With DFT-r2SCAN, we obtain for Sr$_{4}$LaO$_{10}$B$_{3}$ (space group Cm) (temp. 300 K) an anharmonic phonon linewidth as a percentage of phonon frequency (weighted by heat capacity) of 4.7.
Calculations on LuO$_{2}$H$_{2}$Cl (space group P2$_{1}$/m) (temp. 300 K) with r²SCAN+rVV10 yield an anharmonic phonon linewidth as a percentage of phonon frequency (weighted by heat capacity) of 1.8.
Calculations on ScAgP$_{2}$O$_{7}$ (space group P2$_{1}$/c) (temp. 300 K) with DFT-r2SCAN yield an anharmonic phonon linewidth as a percentage of phonon frequency (weighted by heat capacity) of 7.6.
With DFT-r2SCAN, we obtain for AgGaSe$_{2}$O$_{8}$ (space group C2/m) (temp. 300 K) an anharmonic phonon linewidth as a percentage of phonon frequency (weighted by heat capacity) of 5.0.
With DFT-r2SCAN, we obtain for AgKP$_{2}$O$_{6}$ (space group P2$_{1}$/c) (temp. 300 K) an anharmonic phonon linewidth as a percentage of phonon frequency (weighted by heat capacity) of 5.6.
With DFT-r2SCAN, we obtain for CsMnC$_{3}$N$_{3}$ (space group Fm-3m) (temp. 300 K) an anharmonic phonon linewidth as a percentage of phonon frequency (weighted by heat capacity) of 1.6.